1. trigonal K3Cu2MgCl9 (potassium copper magnesium chloride) (space group P-3m1, No. 164): HSE06 calculated band gap 1.07 eV